DFT results

PET-MAD-S 1.6 (machine-learned potential) predicts that HgSbTe2 in Amm2 (remark: without LO-TO splitting) has a highest zone-center phonon frequency of 137 cm-1.

SevenNet-l3i5 (machine-learned potential) gives ordered Ga2Se0.5Te2.5 in Imm2 (remark: without LO-TO splitting) a highest zone-center phonon frequency of 129 cm-1.

SevenNet-0 (machine-learned potential) gives CuPd4CoW2 in P4/mmm (remark: without LO-TO splitting) a highest zone-center phonon frequency of 198 cm-1.

GGA-PBEsol predicts that Mo3NbTa2 in R-3m (remark: without LO-TO splitting) has a highest zone-center phonon frequency of 377 cm-1.

PET-MAD-S 1.6 (machine-learned potential) predicts that MoTi3C4 in R-3m (remark: without LO-TO splitting) has a highest zone-center phonon frequency of 681 cm-1.

MACE-MPA-0 (machine-learned potential) gives Mg4RbP3 in R-3m (remark: without LO-TO splitting) a highest zone-center phonon frequency of 383 cm-1.

r2SCAN meta-GGA gives AlLu3O in Pm-3m (remark: without LO-TO splitting) a highest zone-center phonon frequency of 431 cm-1.

PET-MAD-S 1.6 (machine-learned potential) gives Pb2Ir in Fm-3m (remark: without LO-TO splitting) a highest zone-center phonon frequency of 114 cm-1.

optPBE-vdW predicts that Pd2PtAl5 in I4/mmm (remark: without LO-TO splitting) has a highest zone-center phonon frequency of 339 cm-1.

MACE-MPA-0 (machine-learned potential) gives PtCo4In in P-6m2 (remark: without LO-TO splitting) a highest zone-center phonon frequency of 261 cm-1.

MACE-MPA-0+D3(BJ) (machine-learned potential) gives InHg2CuS4 in Pmn2_1 (remark: without LO-TO splitting) a highest zone-center phonon frequency of 307 cm-1.

HSEsol predicts that SrCuGa in P63/mmc (remark: without LO-TO splitting) has a highest zone-center phonon frequency of 175 cm-1.

MACE-MPA-0 (machine-learned potential) predicts that cubic Laves phase Co2Zr (+1.5% biaxial strain in the (001) plane, other dimensions held) (remark: without LO-TO splitting) has a highest zone-center phonon frequency of 260 cm-1.

PET-OMat-S (machine-learned potential) predicts that MoVB in Cmcm (remark: without LO-TO splitting) has a highest zone-center phonon frequency of 726 cm-1.

GGA-PBEsol gives Pt2Si in Fm-3m (remark: without LO-TO splitting) a highest zone-center phonon frequency of 337 cm-1.

PET-OMat-S (machine-learned potential) gives SrCo2Ga5 in Immm (remark: without LO-TO splitting) a highest zone-center phonon frequency of 319 cm-1.

GGA-PBEsol gives NbRu4Al in F-43m (remark: without LO-TO splitting) a highest zone-center phonon frequency of 355 cm-1.

MACE-MPA-0+D3(BJ) (machine-learned potential) gives CSe2 in P42/mnm (remark: without LO-TO splitting) a highest zone-center phonon frequency of 1160 cm-1.

PET-OMat-S (machine-learned potential) predicts that Nb3Ru3Ge2Si in P31m (remark: without LO-TO splitting) has a highest zone-center phonon frequency of 411 cm-1.

EAM (force field) predicts that Cu5Ni3 in P4mm (remark: without LO-TO splitting) has a highest zone-center phonon frequency of 267 cm-1.

SevenNet-l3i5 (machine-learned potential) predicts that RhCoMo4 in F-43m (remark: without LO-TO splitting) has a highest zone-center phonon frequency of 386 cm-1.

MACE-MPA-0+D3(BJ) (machine-learned potential) gives NbCrCa2O6 in C2/m (remark: without LO-TO splitting) a highest zone-center phonon frequency of 815 cm-1.

PET-MAD-S 1.6 (machine-learned potential) gives IrLu6TeSe in P-62c (remark: without LO-TO splitting) a highest zone-center phonon frequency of 158 cm-1.

PET-OMat-S (machine-learned potential) gives Al3Ir3Si in R-3m (remark: without LO-TO splitting) a highest zone-center phonon frequency of 385 cm-1.